Simulation summary

r2SCAN+rVV10 predicts that NaPbZnCl$_{5}$ (C2/c) has a zinc electric field gradient (V$_{zz}$) of -1.99 ×10²¹ V/m², an EFG asymmetry parameter η at the Zn site of 0.72, a magnitude of e²qQ/h at the Zn site of 5.87 MHz and a highest nuclear quadrupole resonance frequency of zinc of 1.63 MHz.

r2SCAN+U gives MgV3O(PO4)3 (P21/m) a magnesium electric field gradient (V$_{zz}$) of -1.19 ×10²¹ V/m², an EFG asymmetry parameter η at the Mg site of 0.13, a magnitude of e²qQ/h at the Mg site of 5.70 MHz and a highest nuclear quadrupole resonance frequency of magnesium of 1.71 MHz.

r2SCAN meta-GGA gives Hf$_{2}$Cr$_{4}$Zn$_{3}$C$_{3}$ (C2/c) a hafnium electric field gradient (V$_{zz}$) of 6.12 ×10²¹ V/m², an EFG asymmetry parameter η at the Hf site of 0.60, a magnitude of e²qQ/h at the Hf site of 499 MHz and a highest nuclear quadrupole resonance frequency of hafnium of 103 MHz.

r2SCAN meta-GGA predicts that BiScS$_{2}$ (R$\bar{3}$m) has a bismuth electric field gradient (V$_{zz}$) of 74.9 ×10²¹ V/m², an EFG asymmetry parameter η at the Bi site of 0.00, a magnitude of e²qQ/h at the Bi site of 765 MHz, a highest nuclear quadrupole resonance frequency of bismuth of 127 MHz, a scandium electric field gradient (V$_{zz}$) of -0.48 ×10²¹ V/m² and an EFG asymmetry parameter η at the Sc site of 0.00.

r2SCAN meta-GGA predicts that Hf2RhCu (P4/mmm) has a copper electric field gradient (V$_{zz}$) of 2.31 ×10²¹ V/m², an EFG asymmetry parameter η at the Cu site of 0.00, a magnitude of e²qQ/h at the Cu site of 12.3 MHz and a highest nuclear quadrupole resonance frequency of copper of 6.13 MHz.

r2SCAN+rVV10 predicts that Fr2HgSe2 (Pbam) has a francium electric field gradient (V$_{zz}$) of 17.8 ×10²¹ V/m², an EFG asymmetry parameter η at the Fr site of 0.19, a selenium electric field gradient (V$_{zz}$) of 35.7 ×10²¹ V/m² and an EFG asymmetry parameter η at the Se site of 0.02.

r2SCAN+rVV10 predicts that RaSrMgSb$_{2}$ (Cmc2$_{1}$) has a radium electric field gradient (V$_{zz}$) of 12.9 ×10²¹ V/m², an EFG asymmetry parameter η at the Ra site of 0.63, a strontium electric field gradient (V$_{zz}$) of 3.29 ×10²¹ V/m², an EFG asymmetry parameter η at the Sr site of 0.25, a magnitude of e²qQ/h at the Sr site of 24.2 MHz and a highest nuclear quadrupole resonance frequency of strontium of 4.02 MHz.

r2SCAN meta-GGA gives LaMgPdAg (R3m) a silver electric field gradient (V$_{zz}$) of 8.40 ×10²¹ V/m² and an EFG asymmetry parameter η at the Ag site of 0.00.

r2SCAN+U predicts that Ca2PuO5 (C2/c) has a calcium electric field gradient (V$_{zz}$) of 2.37 ×10²¹ V/m², an EFG asymmetry parameter η at the Ca site of 0.41, a magnitude of e²qQ/h at the Ca site of 2.34 MHz and a highest nuclear quadrupole resonance frequency of calcium of 0.493 MHz.

r2SCAN meta-GGA gives Ti$_{4}$NiRu (P4/mmm) a nickel electric field gradient (V$_{zz}$) of -1.16 ×10²¹ V/m², an EFG asymmetry parameter η at the Ni site of 0.00, a magnitude of e²qQ/h at the Ni site of 4.55 MHz, a highest nuclear quadrupole resonance frequency of nickel of 2.27 MHz, a ruthenium electric field gradient (V$_{zz}$) of 0.79 ×10²¹ V/m² and an EFG asymmetry parameter η at the Ru site of 0.00.

r2SCAN meta-GGA predicts that Ti$_{2}$PtC (R$\bar{3}$m) has a titanium electric field gradient (V$_{zz}$) of 0.16 ×10²¹ V/m², an EFG asymmetry parameter η at the Ti site of 0.00, a magnitude of e²qQ/h at the Ti site of 0.949 MHz, a highest nuclear quadrupole resonance frequency of titanium of 0.203 MHz, a carbon electric field gradient (V$_{zz}$) of 0.11 ×10²¹ V/m² and an EFG asymmetry parameter η at the C site of 0.00.

r2SCAN meta-GGA predicts that SrLaON (Pmma) has a nitrogen electric field gradient (V$_{zz}$) of -1.26 ×10²¹ V/m², an EFG asymmetry parameter η at the N site of 0.49, a magnitude of e²qQ/h at the N site of 0.622 MHz and a highest nuclear quadrupole resonance frequency of nitrogen of 0.543 MHz.

r2SCAN+rVV10 predicts that BaAgSn2S4 (Cmcm) has a silver electric field gradient (V$_{zz}$) of -5.76 ×10²¹ V/m², an EFG asymmetry parameter η at the Ag site of 0.60, a barium electric field gradient (V$_{zz}$) of -5.25 ×10²¹ V/m², an EFG asymmetry parameter η at the Ba site of 0.78, a magnitude of e²qQ/h at the Ba site of 30.0 MHz and a highest nuclear quadrupole resonance frequency of barium of 16.4 MHz.

r2SCAN+U+rVV10 predicts that K$_{3}$Tl$_{3}$MnBr$_{8}$ (R$\bar{3}$m) has a potassium electric field gradient (V$_{zz}$) of 1.16 ×10²¹ V/m², an EFG asymmetry parameter η at the K site of 0.52, a magnitude of e²qQ/h at the K site of 1.69 MHz, a highest nuclear quadrupole resonance frequency of potassium of 0.881 MHz, a thallium electric field gradient (V$_{zz}$) of 6.34 ×10²¹ V/m² and an EFG asymmetry parameter η at the Tl site of 0.66.

r2SCAN meta-GGA predicts that Sc$_{8}$Fe$_{2}$Ga (C2/m) has an iron electric field gradient (V$_{zz}$) of 2.59 ×10²¹ V/m², an EFG asymmetry parameter η at the Fe site of 0.37, a gallium electric field gradient (V$_{zz}$) of 4.91 ×10²¹ V/m², an EFG asymmetry parameter η at the Ga site of 0.32, a magnitude of e²qQ/h at the Ga site of 20.3 MHz and a highest nuclear quadrupole resonance frequency of gallium of 10.3 MHz.

r2SCAN meta-GGA gives LiBa$_{3}$RuIrO$_{9}$ (P6$_{3}$mc) a lithium electric field gradient (V$_{zz}$) of 0.024 ×10²¹ V/m², an EFG asymmetry parameter η at the Li site of 0.00, a magnitude of e²qQ/h at the Li site of 0.023 MHz, a highest nuclear quadrupole resonance frequency of lithium of 0.012 MHz, a ruthenium electric field gradient (V$_{zz}$) of -1.91 ×10²¹ V/m² and an EFG asymmetry parameter η at the Ru site of 0.00.

r2SCAN meta-GGA gives BaSrZnO$_{3}$ (Cmcm) a barium electric field gradient (V$_{zz}$) of 7.07 ×10²¹ V/m², an EFG asymmetry parameter η at the Ba site of 0.33, a magnitude of e²qQ/h at the Ba site of 40.4 MHz, a highest nuclear quadrupole resonance frequency of barium of 20.5 MHz, a strontium electric field gradient (V$_{zz}$) of 10.3 ×10²¹ V/m² and an EFG asymmetry parameter η at the Sr site of 0.24.

r2SCAN meta-GGA predicts that YNi$_{4}$ZnAl$_{2}$ (R$\bar{3}$m) has an yttrium electric field gradient (V$_{zz}$) of -4.42 ×10²¹ V/m², an EFG asymmetry parameter η at the Y site of 0.00, a zinc electric field gradient (V$_{zz}$) of -0.29 ×10²¹ V/m², an EFG asymmetry parameter η at the Zn site of 0.00, a magnitude of e²qQ/h at the Zn site of 0.847 MHz and a highest nuclear quadrupole resonance frequency of zinc of 0.254 MHz.

r2SCAN meta-GGA predicts that Sr$_{2}$Cu$_{3}$AgSn$_{4}$ (P$\bar{4}$m2) has a strontium electric field gradient (V$_{zz}$) of 2.00 ×10²¹ V/m², an EFG asymmetry parameter η at the Sr site of 0.01, a magnitude of e²qQ/h at the Sr site of 14.8 MHz, a highest nuclear quadrupole resonance frequency of strontium of 2.46 MHz, a silver electric field gradient (V$_{zz}$) of -0.65 ×10²¹ V/m² and an EFG asymmetry parameter η at the Ag site of 0.00.

r2SCAN meta-GGA predicts that Y2TiAl3 (R-3m) has an yttrium electric field gradient (V$_{zz}$) of 6.61 ×10²¹ V/m², an EFG asymmetry parameter η at the Y site of 0.00, a titanium electric field gradient (V$_{zz}$) of -1.34 ×10²¹ V/m², an EFG asymmetry parameter η at the Ti site of 0.00, a magnitude of e²qQ/h at the Ti site of 7.98 MHz and a highest nuclear quadrupole resonance frequency of titanium of 1.71 MHz.

r2SCAN meta-GGA predicts that Rb$_{2}$ZrTe$_{3}$O$_{12}$ (R$\bar{3}$m) has a rubidium electric field gradient (V$_{zz}$) of -0.62 ×10²¹ V/m², an EFG asymmetry parameter η at the Rb site of 0.00, a magnitude of e²qQ/h at the Rb site of 2.02 MHz, a highest nuclear quadrupole resonance frequency of rubidium of 1.01 MHz, a zirconium electric field gradient (V$_{zz}$) of -4.89 ×10²¹ V/m² and an EFG asymmetry parameter η at the Zr site of 0.00.

r2SCAN meta-GGA predicts that Zr$_{2}$Pd$_{2}$In (P4/mbm) has a zirconium electric field gradient (V$_{zz}$) of 5.99 ×10²¹ V/m², an EFG asymmetry parameter η at the Zr site of 0.68, a magnitude of e²qQ/h at the Zr site of 25.5 MHz, a highest nuclear quadrupole resonance frequency of zirconium of 7.11 MHz, a palladium electric field gradient (V$_{zz}$) of 9.17 ×10²¹ V/m² and an EFG asymmetry parameter η at the Pd site of 0.42.

r2SCAN meta-GGA gives Zr$_{4}$RhZn (I422) a zinc electric field gradient (V$_{zz}$) of 1.13 ×10²¹ V/m², an EFG asymmetry parameter η at the Zn site of 0.00, a magnitude of e²qQ/h at the Zn site of 3.34 MHz and a highest nuclear quadrupole resonance frequency of zinc of 1.00 MHz.

r2SCAN+rVV10 predicts that Rb$_{2}$LiGaAs$_{2}$ (Ibam) has a rubidium electric field gradient (V$_{zz}$) of -1.91 ×10²¹ V/m², an EFG asymmetry parameter η at the Rb site of 0.21, a magnitude of e²qQ/h at the Rb site of 6.17 MHz, a highest nuclear quadrupole resonance frequency of rubidium of 3.11 MHz, a lithium electric field gradient (V$_{zz}$) of 0.12 ×10²¹ V/m² and an EFG asymmetry parameter η at the Li site of 0.47.